Computed values

1. hexagonal Hf3YN4 in P63/mmc: DFT (r2SCAN) surface energy of the lowest termination of the easiest face 2.15 J/m², work function of the lowest termination of the easiest face 3.61 eV
2. tetragonal Th2SrON2 in I4/mmm: DFT (r2SCAN) surface energy of the lowest termination of the easiest face 0.34 J/m², work function of the lowest termination of the easiest face 2.76 eV
3. tetragonal Hf4K2Sb4ON in P4/mmm: DFT (r2SCAN) surface energy of the lowest termination of the easiest face 0.11 J/m², work function of the lowest termination of the easiest face 1.41 eV
4. orthorhombic Zn5Au7La in Imm2: DFT (r2SCAN) surface energy of the lowest termination of the easiest face 0.76 J/m², work function of the lowest termination of the easiest face 4.61 eV
5. tetragonal Rh4CsGeSiAs in P4/nmm: DFT (r2SCAN) surface energy of the lowest termination of the easiest face 0.18 J/m², work function of the lowest termination of the easiest face 2.25 eV
6. cubic GaY3N in Pm-3m: r2SCAN+rVV10 surface energy of the lowest termination of the easiest face 1.13 J/m², work function of the lowest termination of the easiest face 2.96 eV
7. Sc9ThN10 in Cmmm: DFT (r2SCAN) surface energy of the lowest termination of the easiest face 0.65 J/m², work function of the lowest termination of the easiest face 1.94 eV
8. tetragonal AlFe2W8 in P4/nmm: DFT (r2SCAN) surface energy of the lowest termination of the easiest face 1.71 J/m², work function of the lowest termination of the easiest face 3.77 eV, share of Al in the easiest face as seen from above 80 %
9. W8TcSi in P4/nmm, element: Si: DFT (r2SCAN) surface energy of the lowest termination of the easiest face 2.16 J/m², work function of the lowest termination of the easiest face 4.89 eV, share of Si in the easiest face as seen from above 39 %
10. Ba2CaSc4In3O2 in I4/mmm: DFT (r2SCAN) surface energy of the lowest termination of the easiest face 0.23 J/m², work function of the lowest termination of the easiest face 1.81 eV
11. BaTa5Ru4 in P4/nmm: DFT (r2SCAN) surface energy of the lowest termination of the easiest face 0.14 J/m², work function of the lowest termination of the easiest face 2.03 eV
12. Cs2Na10Pt13Cu10 in C2/m: DFT (r2SCAN) surface energy of the lowest termination of the easiest face 0.03 J/m², work function of the lowest termination of the easiest face 1.06 eV
13. rhombohedral TaSrN2 in R-3m: DFT (r2SCAN) surface energy of the lowest termination of the easiest face 0.78 J/m², work function of the lowest termination of the easiest face 1.49 eV
14. Sc3HfN3 in Pm-3m: DFT (r2SCAN) surface energy of the lowest termination of the easiest face 1.36 J/m², work function of the lowest termination of the easiest face 3.33 eV
15. tetragonal IrFeSc4CsTe2 in P4/mmm: DFT-PBEsol surface energy of the lowest termination of the easiest face 0.16 J/m², work function of the lowest termination of the easiest face 1.83 eV
16. orthorhombic Y4Sb3Te in Pmmm: r2SCAN+rVV10 surface energy of the lowest termination of the easiest face 0.65 J/m², work function of the lowest termination of the easiest face 3.19 eV
17. monoclinic In2YBa3O4 in P21/m: DFT-PBEsol surface energy of the lowest termination of the easiest face 0.38 J/m², work function of the lowest termination of the easiest face 1.13 eV
18. hexagonal Sn3Th5 in P63/mcm: DFT (r2SCAN) surface energy of the lowest termination of the easiest face 1.14 J/m²
19. orthorhombic AgCuNb in Cmme: DFT (r2SCAN) surface energy of the lowest termination of the easiest face 0.81 J/m², work function of the lowest termination of the easiest face 4.21 eV
20. rhombohedral Th3Y4NaAs6Te2 in R-3m: DFT (r2SCAN) surface energy of the lowest termination of the easiest face 0.44 J/m², work function of the lowest termination of the easiest face 1.99 eV
21. monoclinic Hf2CaN3 in C2/m: DFT (r2SCAN) surface energy of the lowest termination of the easiest face 1.28 J/m², work function of the lowest termination of the easiest face 1.68 eV
22. 2H-calcium digermanide: DFT (r2SCAN) surface energy of the lowest termination of the easiest face 0.79 J/m², work function of the lowest termination of the easiest face 3.79 eV
23. orthorhombic SnY6S4 in Cmcm: DFT (r2SCAN) surface energy of the lowest termination of the easiest face 0.78 J/m², work function of the lowest termination of the easiest face 2.95 eV
24. tetragonal TaSr2O4 in I4/mmm: r2SCAN+rVV10 surface energy of the lowest termination of the easiest face 0.53 J/m²